DFT results

ordered Mg₀.₅Zn₀.₅Se (P4̄m2, no. 115) / r2SCAN / calculated minimum direct band gap: 2.464 eV